First-principles data

NpTe in Fm-3m; DFT-HSE06; net magnetization 2.19 μB/atom
VTaO$_5$ in P4/nmm, neutral vacant vanadium site, 28-atom supercell; DFT-PBEsol (remark: doubtful); maximum local spin moment 0.896 μ_B
Hf$_2$TiS$_6$ in P-31m, two-dimensional structure, layer count 2; r2SCAN+rVV10; energy of cleavage 0.32 J/m2
GaTa$_4$GeC$_2$(11-20) in P-6m2, film thickness 6.3 Å; r2SCAN+SOC; vacuum work function 4.01 eV